Calculated properties

We ran r2SCAN+rVV10 on the reaction SiH4(g) → SiH3* + H* (dissociative adsorption; SiH3 goes to the N atom and H to the Ga atom) at two bonded surface atoms (bare Ga and bare N) on clean GaN(10-10) surface (1.32 nm² cell) (remark: not checked against measurements) and found that its adsorption energy prior to reaction, negative for binding is -0.49 eV and its reaction energy ΔE, separated reactants → product is -2.53 eV.

When a C atom (in C7H10HfN; bonded to 2 H, N and Hf) of the adsorbed product of the step O-Hf(C5H5)(NMe2)2* → O-Hf(C5H5)(NMeCH2)* + HNMe2 (earlier: HfCp(NMe2)3 binds at O-H and loses NMe2 as HNMe2) on α-cristobalite SiO2(101) with 4.9 single silanols per nm² (coverage 0.61 per nm²) is calculated with PBEsol ΔSCF on r2SCAN+rVV10 geometries (remark: not checked against measurements; the product may have lower forms), the ΔEB(C 1s) relative to C bound to one N and 3 H in gaseous (C5H5)Hf[N(CH3)2]3 is -1.83 eV.